* trigonal AlIn₃Ga₄O₁₂ (P3̄m1, no. 164): GGA-PBEsol (remark: doubtful: it includes the strain energy of another functional's geometry) formation energy per atom -1.88 eV per atom
* SnGeO4 (I-4m2): MACE-MPA-0 (machine-learned potential) formation energy per atom -1.71 eV per atom
* monoclinic Mg₂SiGeN₄ (Pc, no. 7): GGA-PBEsol (remark: doubtful: it includes the strain energy of another functional's geometry) formation energy per atom -1.00 eV per atom
* monoclinic NbMo₂WTe₈ (Pm, no. 6): PBE+D3(BJ) formation energy per atom -0.26 eV per atom
* monoclinic InGa₃Al₂As₂N₄ (Cm, no. 8): SevenNet-0 (machine-learned potential) formation energy per atom -0.31 eV per atom
* orthorhombic BaPbTi₂O₆ (Pmm2, no. 25): LAK formation energy per atom -3.05 eV per atom
* CaMn2Se4 (Fd-3m): MACE-MPA-0 (machine-learned potential) (remark: not the ground state) formation energy per atom -0.77 eV per atom
* PbGe4C5 (R3m): GGA-PBEsol formation energy per atom 0.68 eV per atom
* orthorhombic In₃Ga₃PAs₅ (Pmm2, no. 25): r²SCAN formation energy per atom -0.40 eV per atom
* orthorhombic Au₄Ag (Immm, no. 71): GGA-PBE formation energy per atom -0.03 eV per atom
* orthorhombic LaInO₃ (Pnma, no. 62): r²SCAN (remark: doubtful: it includes the strain energy of another functional's geometry) formation energy per atom -2.85 eV per atom
* monoclinic InGa₃Al₄P₆As₂ (Pm, no. 6): PBE+D3 (remark: doubtful: it includes the strain energy of another functional's geometry) formation energy per atom -0.47 eV per atom
* trigonal Ba₂SrZrTi₂O₉ (P3̄m1, no. 164): MACE-MPA-0+D3(BJ) (machine-learned potential) formation energy per atom -3.37 eV per atom
* orthorhombic V₃MoO₈ (Immm, no. 71): LAK (remark: doubtful: it includes the strain energy of another functional's geometry) formation energy per atom -2.59 eV per atom
* monoclinic HfNbSe₄ (P2/m, no. 10), isolated sheet, 1 layer: MACE-MPA-0 (machine-learned potential) (remark: doubtful: it includes the strain energy of another functional's geometry) formation energy per atom -1.04 eV per atom
* tetragonal Ga₂AlAs₂Sb (I4̄m2, no. 119): vdW-DF-cx (remark: doubtful: it includes the strain energy of another functional's geometry) formation energy per atom -0.28 eV per atom
* orthorhombic Sc₃Ta₃Al₂N₂ (Amm2, no. 38): RPBE (remark: doubtful: it includes the strain energy of another functional's geometry) formation energy per atom -0.77 eV per atom
* Cd3S2Se (Imm2): TPSS (remark: doubtful: it includes the strain energy of another functional's geometry) formation energy per atom -0.60 eV per atom
* pyrite-type PtP2 (Pa-3): GGA-PBEsol formation energy per atom -0.79 eV per atom
* rhombohedral Mn₄Cu (R3̄m, no. 166): GGA-PBEsol formation energy per atom 0.07 eV per atom
* beta-GaS (P6₃/mmc, no. 194): r²SCAN (remark: doubtful: it includes the strain energy of another functional's geometry) formation energy per atom -0.79 eV per atom [experiment: formation enthalpy -196 kJ/mol]
* orthorhombic Nb₂O₅ (Pmmn, no. 59): MACE-MPA-0 (machine-learned potential) formation energy per atom -2.74 eV per atom [experiment: Nb2O5 (phase not stated): formation enthalpy -2.869 eV/atom (298 K)]
* D022 TiAl₃ (I4/mmm, no. 139): GGA-PBE (remark: doubtful: it includes the strain energy of another functional's geometry) formation energy per atom -0.40 eV per atom [experiment: formation enthalpy -34 kcal/mol]
* In4Se3S (Cm): PBE+D3(BJ) formation energy per atom -0.51 eV per atom